Computed values

WPtNi6 [P4/mmm, No. 123] was studied in DFT (r2SCAN), where its density ρ equals 12.98 g cm⁻³, its mean distance to the closest neighbouring atom equals 2.511 Å, its a equals 3.605 Å, its lattice parameter c equals 7.197 Å and its average nearest-neighbor distance at the 12-coordinate Pt site equals 2.580 Å.
Within DFT (PBEsol), inverse Heusler Fe2CoSi [F-43m, No. 216] (+1% (001) biaxial strain) is found to have a density ρ of 7.739 g cm⁻³, a mean distance to the closest neighbouring atom of 2.402 Å, a shortest Co–neighbor distance in the first coordination shell of 2.402 Å, a maximum distance from Co to its first-shell neighbors of 2.402 Å and a relative change in the (001) interplanar spacing of -1.264 %.
Hf8W [I4/mmm, No. 139] was studied in DFT (PBEsol), where its density ρ equals 14.37 g cm⁻³, its mean distance to the closest neighbouring atom equals 2.903 Å, its a equals 10.56 Å, its lattice parameter c equals 3.342 Å and its average distance from the Hf site to its first coordination shell equals 3.146 Å.
Within DFT (PBEsol), AuAlO2 [R3m, No. 160] is found to have a density ρ of 8.499 g cm⁻³, a mean distance to the closest neighbouring atom of 1.890 Å, an a of 3.000 Å, a lattice parameter c of 19.25 Å and an average nearest-neighbor distance at the 4-coordinate Au site of 2.397 Å.
Within DFT (PBEsol), BaLiSeF [P4/nmm, No. 129] is found to have a density ρ of 4.831 g cm⁻³, a mean distance to the closest neighbouring atom of 2.594 Å, an a of 4.250 Å, a lattice parameter c of 9.220 Å and an average nearest-neighbor distance at the 4-coordinate Ba site of 2.611 Å.
Ti2FePtCo2Al2 [P-4m2, No. 115] was studied in DFT (PBEsol), where its density ρ equals 8.489 g cm⁻³, its mean distance to the closest neighbouring atom equals 2.514 Å, its a equals 4.053 Å, its lattice parameter c equals 6.175 Å and its average nearest-neighbor distance at the 8-coordinate Pt site equals 2.598 Å.
Pd3Zn [Cmmm, No. 65] was studied in DFT (PBEsol), where its density ρ equals 11.25 g cm⁻³, its mean distance to the closest neighbouring atom equals 2.688 Å, its a equals 5.546 Å, its b lattice parameter equals 7.316 Å, its lattice parameter c equals 2.799 Å and its average nearest-neighbor distance at the 12-coordinate Zn site equals 2.721 Å.
Fe2Sn [P-3m1, No. 164] was studied in DFT (r2SCAN), where its density ρ equals 8.495 g cm⁻³, its mean distance to the closest neighbouring atom equals 2.595 Å, its a equals 4.260 Å, its lattice parameter c equals 2.865 Å and its average nearest-neighbor distance at the 14-coordinate Sn site equals 2.861 Å.